First-principles data

Within HSE06, CdHgZn₂Te₂Se₂ (Pm) (remark: doubtful: it includes the strain energy of another functional's geometry) is found to have a ΔH_mix relative to CdHgZn₂Te₄ (Pm) and CdHgZn₂Se₄ (Pm) of 12.70 meV atom⁻¹.